Computed values

Zn6PtRhBa2 in Fm-3m | r2SCAN meta-GGA | interband imaginary permittivity ε″ at 0.5 eV 4.8 | interband imaginary permittivity ε″ at 0.75 eV 14 | interband imaginary permittivity ε″ at 1 eV 10 | interband imaginary permittivity ε″ at 1.25 eV 3.2 | interband imaginary permittivity ε″ at 1.5 eV 3.2 | interband imaginary permittivity ε″ at 2 eV 9.0
Rh2Ni3B2 in C2/m | r2SCAN meta-GGA | optical dielectric constant (real part, 633 nm) -7.7 | imaginary part of the dielectric function at 633 nm 21